HgTl4P4Te in R3m
functional: SCAN
remark: doubtful: it includes the strain energy of another functional's geometry
ΔE_f: 0.13 eV per atom

NdAuAl in P-62m
functional: PET-OMat-S (machine-learned potential)
ΔE_f: -0.75 eV per atom

KBa2O6Cl in R-3m
functional: MACE-MPA-0 (machine-learned potential)
ΔE_f: -1.13 eV per atom

ScBiSeTe2 in R-3m
functional: rev-vdW-DF2
ΔE_f: -0.80 eV per atom

Hf2NbTe6 in C2/m
functional: SevenNet-0 (machine-learned potential)
remark: doubtful: it includes the strain energy of another functional's geometry
ΔE_f: -0.70 eV per atom

scheelite LaNbO4
functional: DFT (PBEsol)
ΔE_f: -3.23 eV per atom

SnGe3C10 in R3m
functional: PET-MAD-S 1.6 (machine-learned potential)
ΔE_f: 0.83 eV per atom

In2STe2 in C2/m
functional: r2SCAN+D3(BJ)
ΔE_f: -0.50 eV per atom